* intermetallic Er₂NiCu (space group Amm2, No. 38), (001)-oriented surface: the study of adsorption in BEEF-vdW (on RPBE's structures) spread of the adsorption energy of OH over BEEF-vdW's ensemble 0.27 eV, spread of the adsorption energy of Cl over BEEF-vdW's ensemble 0.20 eV, spread of the adsorption energy of Cl less that of OH over BEEF-vdW's ensemble 0.11 eV
* Rb₂MoAs₂O₉ (space group P1̄, No. 2): r²SCAN+rVV10 computed band gap 3.06 eV